Calculated properties

| compound | symmetry | method | Mn²⁺ luminescence energy from r2SCAN+U [eV] |
|---|---|---|---|
| TlCaI3 | Cmcm, orthorhombic | r²SCAN+U, scaled to measurement | 2.04 |
| Na3Mg2SbO6 | C2/m, monoclinic | r²SCAN+U, scaled to measurement | 1.63 |